Calculated properties

1. amorphous In-Ga-Zn oxide (In:Ga:Zn = 3:1:2), In atom (bonded to 5 O; 3.99 Å from the defect) at an O vacancy (charge +2; the missing O was bonded to 2 In and 2 Zn; nearest metals Zn at 1.9 Å, In at 2.2 Å, In at 2.3 Å, Zn at 2.5 Å and In at 3.6 Å): r2SCAN (remark: not checked against measurements; a learned potential made the glass; without the cell's charged background, about 0.2 eV higher per unit of positive charge; with the core hole its sign may differ) initial-state In 1s core-level shift (CLS) from the mean In binding energy in the defect-free film -0.30 eV, initial-state In 1s core-level binding energy shift relative to the same atom in the defect-free structure 0.29 eV
2. amorphous In2O3, In atom (bonded to 6 O; 3.56 Å from the defect) at an O vacancy (charge +2; the missing O was bonded to 3 In; nearest metals In at 2.1 Å, In at 2.1 Å, In at 2.3 Å, In at 3.5 Å and In at 3.6 Å): r2SCAN (remark: not checked against measurements; a learned potential made the glass; includes a lasting rearrangement of the glass; without the cell's charged background, about 0.2 eV higher per unit of positive charge; with the core hole its sign may differ) initial-state In 1s core-level shift (CLS) from the mean In binding energy in the defect-free film -0.42 eV, initial-state In 1s core-level binding energy shift relative to the same atom in the defect-free structure -0.44 eV